{"formula": "YSc3", "sg": "#59", "xc": "DFT-r2SCAN", "ρλ figure of merit along the worst transport axis [×10⁻¹⁶ Ω m²]": 31.5, "transport spin polarization P_t [%]": -2}
{"formula": "Sc6RuGe2", "sg": "#189", "xc": "DFT-r2SCAN", "ρλ figure of merit along the worst transport axis [×10⁻¹⁶ Ω m²]": 54.2, "transport spin polarization P_t [%]": 4}